{"formula": "hydroxylated α-cristobalite SiO2(101) (single silanols, 4.9 OH/nm²)", "case": "band of the O-H stretch of hydrogen-bonded OH bonded to Ge (the higher in wavenumber of 2 such; one mode per cell) at the reacting site after the step Ge-O-H* + Hf(NMe2)4 → Ge-O-Hf(NMe2)3* + HNMe2 (earlier: GeCl4 binds at O-H and loses Cl as HCl, then H2O replaces the grafted group's Cl with OH, releasing HCl (three times)), 1.6 nm² cell", "xc": "rev-vdW-DF2", "remark": "not checked against measurements; the product may have lower forms", "infrared intensity per cell for polarization perpendicular to the surface [km/mol]": 27}